DFT results

At the LAK on r2SCAN geometries level, a Ga atom (bonded to 4 O; 2.07 Å from the defect) at an O vacancy (charge +2; the missing O was bonded to 3 In and 1 Ga; nearest metals Ga at 2.1 Å, In at 2.3 Å, In at 2.6 Å, In at 2.6 Å and Ga at 3.3 Å) in low-density amorphous InGaZnO4 (5.53 g/cm³) (remark: such values missed their lab check; a learned potential made the glass; includes a lasting rearrangement of the glass) shows a ⁷¹Ga QCC (C_Q) of 24.0 MHz. At the transition-state theory on HSE06-D3(BJ)//r2SCAN+rVV10 level, H2 adsorbed on amorphous SiO2 with 4.1 OH per nm², carrying the product of O-H* + WF6 → O-WF5* + HF (1.45 nm² cell) (remark: not checked against measurements; one patch of a glass that a learned potential made; the reference surface relaxed to a lower form; the slab has a lower form) shows a log10(k_des/s⁻¹) for molecular desorption at 150 °C of 12.8, a log10(k_des/s⁻¹) for molecular desorption at 250 °C of 12.8, a log10(k_des/s⁻¹) for molecular desorption at 350 °C of 12.7 and a log10(k_des/s⁻¹) for molecular desorption at 450 °C of 12.7. According to r2SCAN+rVV10, wurtzite ZnO doped with 66.7% Mg on the cation sites ((0001) film at +1% biaxial strain, one quasi-random Mg32Zn16O48 cell, uniform polarization reversal through the layered hexagonal structure) has a half of the polarisation reversal 2P_s along the c-axis of 73.0 μC/cm², a mean anion travel with respect to the cation sublattice of 1.059 angstrom and a path-averaged Z* per anion of -2.03 e. According to TASK on r2SCAN+rVV10 geometries, a Pca2_1 HfO2(001) ferroelectric capacitor with Si-terminated MoSi2(001) electrodes under short-circuit boundary conditions (8 cation planes thick, tetragonal MoSi2 strained to fit the film, abrupt single-domain model, polarization counted from cubic fluorite) (remark: the same calculation in r2SCAN+rVV10 missed its lab check; includes any change in the interface's bonding) has a change in electron Schottky barrier height on polarization reversal (P away from minus toward the electrode) of -0.78 eV. According to r2SCAN, interstitial oxygen in amorphous indium gallium zinc oxide (In:Ga:Zn = 1:3:2) (at a site where it rests at charge 0 as a peroxide ion, with O bonded to Ga at 1.88 Å, Zn at 2.08 Å, and O bonded to Ga at 1.84 Å, Fermi level at the conduction band minimum, against ½O2) (remark: a learned potential made the glass; not checked against measurements, and a related check on crystals missed; one site in one model) has a formation energy in charge state 0 of 1.07 eV and a formation energy in charge state -2 of -1.16 eV. At the r2SCAN+rVV10 level, trichloro(cyclopentadienyl)hafnium adsorbed on Cu2O(100) with 5.6 bridging OH/nm² (model of native copper oxide) (1.43 nm² cell) (remark: includes a rearrangement of the surface) shows a shortest distance from the molecule's Hf to the surface's O of 2.04 angstrom, a shortest distance from the molecule's Cl to the surface's Cu of 2.19 angstrom, a shortest distance from the molecule's Cl to the surface's H of 2.35 angstrom, a largest relative Hf–Cl bond length change (elongation) in the adsorbed molecule of 11 % and a net Bader charge of the adsorbed molecule of -0.06 e. According to PBEsol, monoclinic (P21/c) ZrO2 with La on 6.25% of the cation sites and compensating vacancies on 1.56% of the O sites (clamped to the polar phase's (001) plane at -3% biaxial strain, in its own lowest orientation, one quasi-random Zr30La2O63 cell) (remark: not checked against measurements) has a mean static dielectric constant at fixed strain of 20.2, a zero-frequency out-of-plane permittivity, strain-clamped, with the long axis along the film normal and an in-plane twofold axis of 17.6, a mean optical dielectric constant of 5.35, a lowest principal clamped static permittivity ε^S of 17.5, an intermediate principal component of the static permittivity tensor (clamped) of 21.0 and a largest eigenvalue of the static dielectric tensor at fixed strain of 22.2. According to PBEsol + Landauer transport, the fcc copper (111) junction containing 3 carbon atoms per square nanometre at the interface (listed from the bottom up, close-packed rows parallel, the two leads aligned) (remark: the same calculation in r2SCAN missed its lab check on sharp joins of pure metals; an idealized interface) has a Sharvin-corrected specific resistance of 0.303 fΩ m², a mean electron reflection probability of 25.2 % and an area-normalised Landauer conductance, G/A of 0.8335 ×10¹⁵ S/m².